Simulation summary

Calculations on the (010) face of orthorhombic MgZn2O3 (space group Imm2) (19.4 Å thick) with rigid-ion Morse (force field) yield a surface energy per unit area of 1.28 J/m².
Calculations on the (010) face of orthorhombic W2GeSi3 (space group Amm2) (9.1 Å thick) with PBEsol yield a surface energy per unit area of 2.35 J/m².
Calculations on the (010) face of monoclinic NiCu5 (space group C2/m) (7.5 Å thick) with MEAM (force field) yield a surface energy per unit area of 1.44 J/m².
Calculations on the (010) face of orthorhombic Hg2ZnTe3 (space group Imm2) (20.6 Å thick) with Stillinger-Weber (force field) yield a surface energy per unit area of 0.44 J/m².
With PBE, we obtain for the (111) face of β-thallium metal (5.7 Å thick) (remark: doubtful) a surface energy per unit area of 0.27 J/m². Measurements on Tl (phase not stated) find a mean surface energy of 0.56 J/m² (553 K).
Calculations on the (11-20) face of hexagonal YAuGe (space group P63mc) (4.5 Å thick) with SevenNet-0 (machine-learned potential) yield a surface energy per unit area of 1.06 J/m².
With PBE, we obtain for the (001) surface of rock-salt RbCl (space group Fm-3m) (16.4 Å film) (remark: doubtful: it includes the strain energy of another functional's geometry) a surface energy per unit area of 0.10 J/m².
With LDA, we obtain for the (010) surface of HfZrNbN3 (space group Imm2) (6.7 Å film) (remark: doubtful: it includes the strain energy of another functional's geometry) a surface energy per unit area of 1.94 J/m².
Calculations on the (001) face of rock salt yttrium bismuthide (space group Fm-3m) (6.3 Å thick) with MACE-MPA-0 (machine-learned potential) yield a surface energy per unit area of 0.48 J/m².
With LDA, we obtain for the (001) face of FeB-type titanium monosilicide (7.4 Å thick) (remark: doubtful: it includes the strain energy of another functional's geometry) a surface energy per unit area of 2.83 J/m².
With PBEsol, we obtain for the (11-20) face of trigonal Hg3SSeTe (space group P3m1) (8.9 Å thick) (remark: doubtful: it includes the strain energy of another functional's geometry) a surface energy per unit area of 0.16 J/m².
With PBEsol, we obtain for the (111) face of W (tungsten) (10.9 Å thick) a surface energy per unit area of 3.87 J/m². Experiment gives W (Im-3m) a mean surface energy of 2.9 J/m² (crystal-vapor).
Calculations on the (010) face of monoclinic Ag3O4 (silver(II,III) oxide) (space group P21/c) (13.8 Å thick) with PBE (remark: doubtful: it includes the strain energy of another functional's geometry) yield a surface energy per unit area of 0.87 J/m².
With PBEsol, we obtain for the (010) face of orthorhombic Fe5Ni (space group Cmmm) (5.9 Å thick) a surface energy per unit area of 2.75 J/m².
Calculations on the (11-20) surface of α-Zr (space group P63/mmc) (11.1 Å film) with LDA yield a surface energy per unit area of 1.93 J/m². Measurements on Zr (α (hcp), P63/mmc) find a mean surface energy of 1.9 J/m².
Calculations on the (001) face of orthorhombic strontium hydride (14.4 Å thick) with PBEsol yield a surface energy per unit area of 0.62 J/m².